First-principles data

1. rutile (TiO2), Au on the Ti site (Au_{Ti}), charge +1: r²SCAN (remark: such values missed their lab check, which had only other elements) initial-state Ti 2p binding-energy shift from the perfect crystal (mean over 2 atoms 3.0 Å from the defect's centre) -0.04 eV